Task: estimate the r²SCAN result for Fe1 Ir1 Li1 Mn1 Pt2 in P4/mmm, No. 123.
Answer: mean atomic volume 14 Å^3/atom

Q: What does r2SCAN+rVV10 give for Br4 K1 Tl1(011) in P2_12_12_1, No. 19?
A: The surface energy γ is 0.2 J/m2.